Computed values

formula, space group, method, Fermi-level density of states [per eV per atom]
Cu2Sr3P4, C2/m, r2SCAN, 0.12
La2Mg4RuAg, Amm2, r2SCAN, 0.71
ScNiLa2S5, Cmc2_1, r2SCAN, 0.12
MgGa6, P4/nbm, r2SCAN, 0.31